| Formula | Space group | Theory | Remark | Result |
|---|---|---|---|---|
| SrMg2Au2Al2 | R-3m | PET-MAD-S 1.6 (machine-learned potential) | - | bulk modulus 60 GPa |
| Pt3SSe5 | P31m | MACE-MPA-0+D3(BJ) (machine-learned potential) | doubtful: it relaxed to a cell whose proportions differ from the given one's by over 8% | elastic constant C44 41.37 GPa; Poisson's ratio (Hill average) 0.279 |